Simulation summary

- Hf₃WAl₂C₂ [P3m1]: PBE ΔHf -0.63 eV atom⁻¹
- α-MgH2 [P42/mnm], (001) surface, 9.0 Å film: PBE+D3 E_vac − E_VBM 5.28 eV
- Au₂O₃ [Fdd2], (010)-oriented surface, 12.8 Å thick film: MACE-MPA-0 (machine-learned potential) specific surface energy 0.96 J/m²
- Hf3ZrO8 [I-42m]: HSE06@PBE computed widest DOS gap near the Fermi level EF 6.450 eV, computed gap between the highest occupied and lowest unoccupied levels 6.450 eV
- face-centered cubic Ag: WC density of states N(E) averaged over approximately EF ± 0.2 eV 0.263 states/eV per atom, mean Fermi speed 14.17 10⁵ m/s
- ordered Hf₀.₅Ti₀.₅Si [Pmc2₁], (010)-oriented surface, 10.3 Å thick film: r²SCAN+D3(BJ)-ATM+SOC density of states N(E) averaged over approximately EF ± 0.2 eV 0.643 states/eV per atom
- PdPtBr₄, atomically thin sheet: PBEsol ΔHf -0.39 eV atom⁻¹
- AuAg₃ [P6₃/mmc], (0001)-oriented surface, 7.0 Å thick film: EAM (force field) specific surface energy 0.94 J/m²
- ordered Mg₀.₆₂₅Hg₀.₃₇₅ [P6₃/mcm], substitutional Al on the Hg site, substituted fraction x = 1/12: PBE (remark: doubtful) density of states N(E) averaged over approximately EF ± 0.4 eV 0.306 states/eV per atom
- Mo₃NiB₃ [Cmcm]: MACE-MPA-0 (machine-learned potential) average volume per atom 10.3 Å³ per atom
- ordered Hf₀.₅Zr₀.₅O₂ [Pc], (010)-oriented surface, 10.1 Å thick film: HSE06@PBE electron affinity χ 3.02 eV
- ZrWCO [R3m], Ti substituting for Zr, 1 in 7: PBE (remark: doubtful: it includes the strain energy of another functional's geometry) energy of substitution -0.22 eV
- CoNi₃Al₄ [Im3̄m]: PBE density of states N(E) averaged over approximately EF ± 0.4 eV 0.510 states/eV per atom, electron spin polarization in an energy window around EF -11.49 %, maximum local spin moment 0.646 μ_B
- NiP2O6 [P-31m], neutral H interstitial, 27-atom cell, from the pure elements: r2SCAN (remark: not the ground state; doubtful: it includes the strain energy of another functional's geometry) E_form 1.98 eV
- NbGeCSi [P3m1], (112̄0)-oriented surface, 3.7 Å thick film: PW91 E_vac − EF 3.51 eV
- PbCdSe₂ [Pmn2₁], (100)-oriented surface, 4.0 Å thick film: r2SCAN electron affinity χ 3.98 eV